First-principles data

a learned potential, harmonic, on a structure that the potential relaxed and DFT didn't predicts that CaO3Sr in P4/nmm, no. 129 has a lowest optical phonon at Γ (negative if imaginary) by a learned potential of 74 cm⁻¹, a highest phonon at Γ without the LO shift by a learned potential of 940 cm⁻¹, a lowest phonon among the waves that double the cell (negative if imaginary) by a learned potential of 45 cm⁻¹, a most imaginary phonon (negative, or 0 if there is none) by a learned potential of 0 cm⁻¹, a top of the phonon spectrum by a learned potential of 940 cm⁻¹ and a mean phonon frequency by a learned potential of 288 cm⁻¹.

a learned potential, harmonic, on a structure that the potential relaxed and DFT didn't gives La2O7Pb2 in Fd-3m, no. 227 a lowest optical phonon at Γ (negative if imaginary) by a learned potential of 79 cm⁻¹, a highest phonon at Γ without the LO shift by a learned potential of 641 cm⁻¹, a lowest phonon among the waves that double the cell (negative if imaginary) by a learned potential of 63 cm⁻¹, a most imaginary phonon (negative, or 0 if there is none) by a learned potential of 0 cm⁻¹, a top of the phonon spectrum by a learned potential of 651 cm⁻¹ and a mean phonon frequency by a learned potential of 296 cm⁻¹.

a learned potential, harmonic, on a structure that the potential relaxed and DFT didn't gives Sr7Mg5Cd12As16 in C2/m (element: Mg) a lowest optical phonon at Γ (negative if imaginary) by a learned potential of -17 cm⁻¹, a highest phonon at Γ without the LO shift by a learned potential of 279 cm⁻¹, a lowest phonon among the waves that double the cell (negative if imaginary) by a learned potential of -15 cm⁻¹, a most imaginary phonon (negative, or 0 if there is none) by a learned potential of -17 cm⁻¹ and a top of the phonon spectrum by a learned potential of 285 cm⁻¹.

a learned potential, harmonic, on a structure that the potential relaxed and DFT didn't predicts that GePt31S32 in Imm2, no. 44 has a lowest optical phonon at Γ (negative if imaginary) by a learned potential of 39 cm⁻¹, a highest phonon at Γ without the LO shift by a learned potential of 483 cm⁻¹, a lowest phonon among the waves that double the cell (negative if imaginary) by a learned potential of 23 cm⁻¹, a most imaginary phonon (negative, or 0 if there is none) by a learned potential of 0 cm⁻¹, a top of the phonon spectrum by a learned potential of 483 cm⁻¹ and a mean phonon frequency by a learned potential of 256 cm⁻¹.

a learned potential, harmonic, on a structure that the potential relaxed and DFT didn't predicts that Ba16OSe15 in Im-3m has a lowest optical phonon at Γ (negative if imaginary) by a learned potential of -54 cm⁻¹, a highest phonon at Γ without the LO shift by a learned potential of 177 cm⁻¹, a lowest phonon among the waves that double the cell (negative if imaginary) by a learned potential of -54 cm⁻¹, a most imaginary phonon (negative, or 0 if there is none) by a learned potential of -54 cm⁻¹ and a top of the phonon spectrum by a learned potential of 205 cm⁻¹.

a learned potential, harmonic, on a structure that the potential relaxed and DFT didn't predicts that Ca7O48Ta16Te in I-42m, no. 121 has a lowest optical phonon at Γ (negative if imaginary) by a learned potential of -75 cm⁻¹, a highest phonon at Γ without the LO shift by a learned potential of 961 cm⁻¹, a lowest phonon among the waves that double the cell (negative if imaginary) by a learned potential of -67 cm⁻¹, a most imaginary phonon (negative, or 0 if there is none) by a learned potential of -75 cm⁻¹ and a top of the phonon spectrum by a learned potential of 961 cm⁻¹.

a learned potential, harmonic, on a structure that the potential relaxed and DFT didn't gives BaO4Sr in C2/m, no. 12 a lowest optical phonon at Γ (negative if imaginary) by a learned potential of -53 cm⁻¹, a highest phonon at Γ without the LO shift by a learned potential of 899 cm⁻¹, a lowest phonon among the waves that double the cell (negative if imaginary) by a learned potential of -129 cm⁻¹, a most imaginary phonon (negative, or 0 if there is none) by a learned potential of -129 cm⁻¹ and a top of the phonon spectrum by a learned potential of 903 cm⁻¹.

a learned potential, harmonic, on a structure that the potential relaxed and DFT didn't gives Bi3AlO6 in Cmc21 a lowest optical phonon at Γ (negative if imaginary) by a learned potential of -111 cm⁻¹, a highest phonon at Γ without the LO shift by a learned potential of 766 cm⁻¹, a lowest phonon among the waves that double the cell (negative if imaginary) by a learned potential of -47 cm⁻¹, a most imaginary phonon (negative, or 0 if there is none) by a learned potential of -111 cm⁻¹ and a top of the phonon spectrum by a learned potential of 825 cm⁻¹.